With r2SCAN, we obtain for the Ni-Rh-Cu-Al compound NiRhCuAl (F-43m) (remark: metallic, and in good metals electrons carry most of the heat) a Pugh's ratio B/G of 2.60, a longitudinal acoustic velocity of 5.93 km s⁻¹, a shear wave velocity of 2.99 km s⁻¹, an average elastic wave velocity vm of 3.35 km s⁻¹, a Debye temperature TD of 434 K and an amorphous limit of the lattice thermal conductivity of 1.3 W/m-K. With r2SCAN+rVV10, we obtain for the barium nickel copper antimonide Ba₂NiCuSb₂ (P-6m2) (remark: metallic, and in good metals electrons carry most of the heat) a Pugh's ratio B/G of 1.90, a longitudinal acoustic velocity of 3.86 km s⁻¹, a shear wave velocity of 2.15 km s⁻¹, an average elastic wave velocity vm of 2.39 km s⁻¹, a Debye temperature TD of 234 K and an amorphous limit of the lattice thermal conductivity of 0.49 W/m-K. Calculations on Y2Mo3Ge4 (Pnma) with r2SCAN (remark: metallic, and in good metals electrons carry most of the heat) yield a Pugh's ratio B/G of 1.60, a longitudinal acoustic velocity of 5.87 km s⁻¹, a shear wave velocity of 3.43 km s⁻¹, an average elastic wave velocity vm of 3.80 km s⁻¹, a Debye temperature TD of 434 K and an amorphous limit of the lattice thermal conductivity of 1.0 W/m-K. With r2SCAN+U, we obtain for the barium bismuth iron oxide Ba₃BiFe₂O₉ (P-3m1) (remark: metallic, and in good metals electrons carry most of the heat) a Pugh's ratio B/G of 1.70, a longitudinal acoustic velocity of 5.97 km s⁻¹, a shear wave velocity of 3.43 km s⁻¹, an average elastic wave velocity vm of 3.81 km s⁻¹, a Debye temperature TD of 476 K and an amorphous limit of the lattice thermal conductivity of 1.3 W/m-K. With r2SCAN, we obtain for the Ti-V-W compound TiV₃W₂ (P-3m1) (remark: metallic, and in good metals electrons carry most of the heat) a Pugh's ratio B/G of 2.57, a longitudinal acoustic velocity of 5.58 km s⁻¹, a shear wave velocity of 2.83 km s⁻¹, an average elastic wave velocity vm of 3.17 km s⁻¹, a Debye temperature TD of 383 K and an amorphous limit of the lattice thermal conductivity of 1.0 W/m-K. With r2SCAN+U, we obtain for MnSe₂O₅ (Pbcn) a Pugh's ratio B/G of 2.14, a longitudinal acoustic velocity of 4.75 km s⁻¹, a shear wave velocity of 2.55 km s⁻¹, an average elastic wave velocity vm of 2.84 km s⁻¹, a Debye temperature TD of 348 K and an amorphous limit of the lattice thermal conductivity of 0.93 W/m-K. Calculations on the Fe-Rh-Pt compound Fe₂RhPt₃ (Cmmm) with r2SCAN (remark: metallic, and in good metals electrons carry most of the heat) yield a Pugh's ratio B/G of 2.54, a longitudinal acoustic velocity of 4.73 km s⁻¹, a shear wave velocity of 2.40 km s⁻¹, an average elastic wave velocity vm of 2.69 km s⁻¹, a Debye temperature TD of 331 K and an amorphous limit of the lattice thermal conductivity of 0.90 W/m-K. Calculations on the yttrium cobalt tin germanide YCo₄Sn₄Ge₂ (I-42m) with r2SCAN (remark: metallic, and in good metals electrons carry most of the heat) yield a Pugh's ratio B/G of 2.19, a longitudinal acoustic velocity of 4.87 km s⁻¹, a shear wave velocity of 2.60 km s⁻¹, an average elastic wave velocity vm of 2.90 km s⁻¹, a Debye temperature TD of 333 K and an amorphous limit of the lattice thermal conductivity of 0.83 W/m-K. Calculations on KNb₃O₈ (potassium triniobate) (Cmcm) with r2SCAN yield a Pugh's ratio B/G of 2.63, a longitudinal acoustic velocity of 5.00 km s⁻¹, a shear wave velocity of 2.51 km s⁻¹, an average elastic wave velocity vm of 2.82 km s⁻¹, a Debye temperature TD of 339 K and an amorphous limit of the lattice thermal conductivity of 0.91 W/m-K. With r2SCAN, we obtain for the yttrium palladium indium germanide Y₃PdIn₃Ge₂ (P-62m) (remark: metallic, and in good metals electrons carry most of the heat) a Pugh's ratio B/G of 2.13, a longitudinal acoustic velocity of 4.31 km s⁻¹, a shear wave velocity of 2.32 km s⁻¹, an average elastic wave velocity vm of 2.59 km s⁻¹, a Debye temperature TD of 274 K and an amorphous limit of the lattice thermal conductivity of 0.63 W/m-K. Calculations on the lanthanum aluminum silicide La₁₂AlSi₅ (Immm) with r2SCAN (remark: metallic, and in good metals electrons carry most of the heat) yield a Pugh's ratio B/G of 1.93, a longitudinal acoustic velocity of 3.61 km s⁻¹, a shear wave velocity of 2.00 km s⁻¹, an average elastic wave velocity vm of 2.22 km s⁻¹, a Debye temperature TD of 212 K and an amorphous limit of the lattice thermal conductivity of 0.43 W/m-K. Calculations on Ca₈As₅I (I-4) with r2SCAN+rVV10 yield a Pugh's ratio B/G of 1.55, a longitudinal acoustic velocity of 4.76 km s⁻¹, a shear wave velocity of 2.80 km s⁻¹, an average elastic wave velocity vm of 3.10 km s⁻¹, a Debye temperature TD of 312 K and an amorphous limit of the lattice thermal conductivity of 0.66 W/m-K. With r2SCAN, we obtain for the strontium titanium hydride SrTiH₅ (Pnma) a Pugh's ratio B/G of 1.60, a longitudinal acoustic velocity of 5.31 km s⁻¹, a shear wave velocity of 3.10 km s⁻¹, an average elastic wave velocity vm of 3.44 km s⁻¹, a Debye temperature TD of 465 K and an amorphous limit of the lattice thermal conductivity of 1.3 W/m-K. With r2SCAN, we obtain for Cu4Zn5Ga (C2/m) (remark: metallic, and in good metals electrons carry most of the heat) a Pugh's ratio B/G of 2.96, a longitudinal acoustic velocity of 4.53 km s⁻¹, a shear wave velocity of 2.18 km s⁻¹, an average elastic wave velocity vm of 2.46 km s⁻¹, a Debye temperature TD of 305 K and an amorphous limit of the lattice thermal conductivity of 0.86 W/m-K. With r2SCAN, we obtain for the Sc-Ru-Ga compound Sc₂RuGa (P4/mmm) (remark: metallic, and in good metals electrons carry most of the heat) a Pugh's ratio B/G of 1.81, a longitudinal acoustic velocity of 5.64 km s⁻¹, a shear wave velocity of 3.18 km s⁻¹, an average elastic wave velocity vm of 3.54 km s⁻¹, a Debye temperature TD of 405 K and an amorphous limit of the lattice thermal conductivity of 0.99 W/m-K. With r2SCAN, we obtain for the magnesium palladium copper silicide MgPdCuSi (F-43m) (remark: metallic, and in good metals electrons carry most of the heat) a Pugh's ratio B/G of 4.29, a longitudinal acoustic velocity of 5.04 km s⁻¹, a shear wave velocity of 2.12 km s⁻¹, an average elastic wave velocity vm of 2.40 km s⁻¹, a Debye temperature TD of 298 K and an amorphous limit of the lattice thermal conductivity of 0.90 W/m-K.